Task: estimate the r2SCAN meta-GGA result for DyPtP (P-6m2).
Answer: ratio of absorption cross-section to particle volume for a small sphere suspended in water at wavelengths of 400 to 700 nm 17 μm²/μm³ and ratio of absorption cross-section to particle volume for a small sphere suspended in water at wavelengths of 700 to 1350 nm 8.3 μm²/μm³

Q: What does r2SCAN meta-GGA give for SrAgGe2 (Pnma)?
A: The ratio of absorption cross-section to particle volume for a small sphere suspended in water at wavelengths of 400 to 700 nm is 12 μm²/μm³ and the ratio of absorption cross-section to particle volume for a small sphere suspended in water at wavelengths of 700 to 1350 nm is 7.0 μm²/μm³.